{"compound": "RaCd2Sb2", "space_group": "P-3m1", "system": "Au substituting for Cd, 1 in 12", "method": "PBEsol", "substitutional energy [eV]": 0.5}
{"compound": "Ge2SbS3", "space_group": "P-1", "system": "Se substituting for Sb, 1 in 6", "method": "r²SCAN+rVV10", "substitutional energy [eV]": 0.7}
{"compound": "silver manganese titanium sulfide (AgMnTiS4)", "space_group": "Imma", "system": "platinum at the silver position, sublattice concentration 1/4", "method": "vdW-DF2", "remark": "doubtful: it includes the strain energy of another functional's geometry", "substitutional energy [eV]": 0.6}
{"compound": "Y2IrGa3 intermetallic", "space_group": "P6_3/mmc", "system": "silicon at the gallium position, sublattice concentration 1/18", "method": "HSE06", "remark": "doubtful: it includes the strain energy of another functional's geometry", "substitutional energy [eV]": 0.4}
{"compound": "vanadium gallium nitride (V3Ga2N)", "space_group": "P4_132", "system": "phosphorus at the nitrogen position, sublattice concentration 1/4", "method": "PBEsol", "substitutional energy [eV]": 1.6}
{"compound": "SnNiRhLaSb", "space_group": "Cmme", "system": "indium at the antimony position, sublattice concentration 1/6", "method": "PBEsol", "substitutional energy [eV]": 1.1}
{"compound": "SrRh2P2", "space_group": "P3221", "system": "Fe substituting for Rh (site 2 of 2), 1 in 12", "method": "PET-OMat-S (machine-learned potential)", "substitutional energy [eV]": 0.5}
{"compound": "Ni7Al intermetallic", "space_group": "Fm-3m", "system": "cadmium at the aluminum position, sublattice concentration 1/4", "method": "r2SCAN", "substitutional energy [eV]": 2.5}
{"compound": "YAgIn5 intermetallic", "space_group": "P4/mmm", "system": "cadmium at the silver position, sublattice concentration 1/4", "method": "r2SCAN", "substitutional energy [eV]": 0.4}
{"compound": "MoP (molybdenum phosphide)", "space_group": "P3m1", "system": "zirconium at the molybdenum position, sublattice concentration 1/18", "method": "r2SCAN", "substitutional energy [eV]": -0.8}
{"compound": "NbS (niobium monosulfide)", "space_group": "P-3m1", "system": "molybdenum at the niobium position, sublattice concentration 1/18", "method": "r²SCAN+SOC", "substitutional energy [eV]": 1.4}
{"compound": "Ta2WN3", "space_group": "P3", "system": "Hf substituting for W, 1 in 6", "method": "HSE06", "substitutional energy [eV]": -4.9}
{"compound": "SrMgPt2Zn intermetallic", "space_group": "I-4m2", "system": "yttrium at the strontium position, sublattice concentration 1/5", "method": "HSE06", "substitutional energy [eV]": -0.6}
{"compound": "MAX-phase GaV2C", "system": "sulfur at the carbon position, sublattice concentration 1/8", "method": "r2SCAN", "substitutional energy [eV]": 1.5}
{"compound": "Sb2Se2Te", "space_group": "R3m", "system": "tantalum at the antimony position (next to 6 Se), sublattice concentration 1/14", "method": "HSE06", "remark": "doubtful: it includes the strain energy of another functional's geometry", "substitutional energy [eV]": -0.3}
{"compound": "TiPdNi4", "space_group": "F-43m", "system": "Au substituting for Pd, 1 in 4", "method": "PBEsol", "substitutional energy [eV]": 0.0}